Computed values

According to ωB97M-V//ωB97X-D3(BJ), the gas-phase dissociative electron attachment e⁻ + SiH2(OEt) → SiH(OEt) + H⁻ (remark: not checked against measurements) has a reaction threshold energy from thermochemistry at 0 K of 1.41 eV.
At the PBEsol on HSE06 geometries level, a missing gallium atom paired with a germanium dopant on a gallium site in beta-Ga2O3 in #12 (charge -1, spin 1/2, on the Ga site with 4 O at a mean 1.84 Å and the Ga site with 4 O at a mean 1.84 Å, about Cs symmetry, nucleus: Ga with 4 O at 1.83 to 1.87 Å, 4.14 Å from the atom with the most spin, mean of 2 alike) (remark: this charge is never the stable one) shows a ∫(ρ↑ − ρ↓) dV over the atom's Voronoi cell of 0.000 electrons.
According to r2SCAN, the Σ5 (310)[001] symmetric tilt grain boundary in β-Sn (remark: not checked against measurements; r2SCAN puts another bulk phase lower; a lower structure may exist; may depend on the cell's size; the boundary is a wide layer) has a reversible work of separation into plain, relaxed crystal faces of 0.73 J/m².
According to PBE0-D3(BJ)//ωB97X-D3(BJ), the gas-phase dissociative electron attachment e⁻ + Ru(Me-amd)(CO)2 → Ru(CO)2⁻ + Me-amd (Me-amd: N,N'-dimethylacetamidinato) (remark: not checked against measurements) has a reaction threshold energy from thermochemistry at 0 K of 2.59 eV.
At the PBEsol on rescaled r2SCAN geometries (VASP) level, interstitial lithium at an intrinsic stacking fault on the (111) plane of SiC in #216 (q = +1, with respect to the lowest-energy bulk site on the polar fault's low-energy side) (remark: not checked against measurements; uncertain by about 0.01 eV from the potential step across the fault) shows a site energy at 1.4 Å from the fault center toward the cation face, next to 3 C of 0.232 eV and a site energy at 4.1 Å from the fault center toward the cation face, next to 4 C of 0.005 eV.
According to PBEsol, a coherent epitaxial Al film on V(100) (remark: the same calculation in r2SCAN+rVV10 missed its lab check on wetting) has a ΔE per atom for adding monolayer 1 from unstrained bulk metal (< 0 for wetting) of -1.11 eV, a differential formation energy per atom of monolayer 2 (reference: unstrained bulk metal) of 0.14 eV, a differential formation energy per atom of monolayer 3 (reference: unstrained bulk metal) of 0.02 eV, a first-monolayer wetting energy per unit area relative to the bulk metal (negative = wetting) of -2.04 J/m², a binding energy per atom of the first monolayer relative to free atoms (positive = bound) of 4.92 eV and an E_buried − E_overlayer per film atom, for the first monolayer under the top substrate layer of 1.24 eV.
According to r2SCAN+rVV10 on rescaled r2SCAN geometries, interstitial oxygen in CoSi in #198 (energetically preferred site, O with 2 Si and 2 Co neighbors, H2O as the O source, H2 released) (remark: not checked against measurements) has a solution energy E_sol excluding zero-point energy of 3.64 eV and a ZPE-corrected solution energy (ZPE from r2SCAN) of 3.46 eV.
At the r2SCAN+rVV10//rev-vdW-DF2 level, the elementary step *Si2H6 + *Cl → *SiH3SiH2 + *HCl on the Si-terminated RhSi(011) surface (MnP structure, b < a < c) (remark: the same calculation in rev-vdW-DF2 missed its lab check; a lower minimum lies just before the saddle; further bonds break past the saddle) shows a reaction barrier referenced to the separately adsorbed reactants of 1.16 eV.
At the ωB97M-V//ωB97X-D3(BJ) level, the Rh(CO)⁻ + N2 channel of dissociative attachment to Rh(CO)(N2) in the gas phase (remark: not checked against measurements; unsure, as CCSD(T) disagrees) shows a reaction threshold energy from thermochemistry at 0 K of -0.14 eV.
According to ωB97X-D3(BJ), gaseous AlH(iPr)⁺ (singlet, cation of: hydrido(isopropyl)aluminium) has an Al Hirshfeld charge of 0.96 e, a Hirshfeld charge q of the H atom bonded only to the central Al of -0.06 e and a net Hirshfeld charge on the isopropyl fragment of 0.10 e.
At the ωB97M-V/SMD//B3LYP-D4 with no outer waters level, the aqueous conversion of [Zn(C2H3N)(H2O)5]²⁺ (octahedral, singlet, ligand bound by 1 N) to [Zn(C2H3N)(H2O)4]²⁺ (trigonal bipyramidal, singlet, ligand bound by 1 N) (balanced by liquid water; ligand, in any protonation state: acetonitrile) (remark: not checked against measurements) shows a ΔG° at 25 °C of 14.8 kJ mol⁻¹.
At the PBE0-D3(BJ) level, gaseous Pt(dmp)2 (dmp: 3-dimethylaminopropyl) shows a permanent electric dipole moment of 4.74 D, an energy of the highest occupied molecular orbital of -5.20 eV, a calculated H-L gap of 4.86 eV, an E_ZPE of 888.7 kJ mol⁻¹, a S°_298 of 510 J/(mol K) and a harmonic vibrational frequency of the most intense IR band of 2999 1/cm.